Calculated properties

Calculations on tetragonal ordered Mg₀.₅Zn₂.₅BN₃ (I4/mmm, no. 139) with MACE-MPA-0 (machine-learned potential) yield a volume of 10.8 Å³/atom. With SCAN+rVV10, we obtain for tetragonal Cu₄Al₄RhAg (P4/m, no. 83) a volume of 12.9 Å³/atom. With PBEsol, we obtain for LaTl5S4 (C2/m) a volume of 28.9 Å³/atom. Calculations on orthorhombic NbTi₂Ge₆ (C222, no. 21) with r2SCAN yield a volume of 15.9 Å³/atom. Calculations on monoclinic Mg₆SeSTe₄ (Cm, no. 8) with HSE06 yield a volume of 30.2 Å³/atom. Calculations on FeCoPt6 (Fm-3m) with HSE06 yield a volume of 14.7 Å³/atom. Calculations on monoclinic ordered Ta₀.₅Nb₀.₅CrMo₄ (C2/m, no. 12) with HSE06 yield a volume of 15.1 Å³/atom. Calculations on Ca2Cu3AlSn4 (P-4m2) with PET-OMat-S (machine-learned potential) yield a volume of 22.1 Å³/atom. Calculations on monoclinic AgLa₂As₂S (C2/m, no. 12) with r2SCAN yield a volume of 25.4 Å³/atom. With MACE-MPA-0 (machine-learned potential), we obtain for monoclinic VTiTa₄O₁₂ (Cm, no. 8) a volume of 11.9 Å³/atom. Calculations on NbNi4Ag (F-43m) with PBEsol yield a volume of 12.2 Å³/atom. With r2SCAN+rVV10, we obtain for trigonal PtTi₂Se₆ (P3̄1m, no. 162) a volume of 22.4 Å³/atom.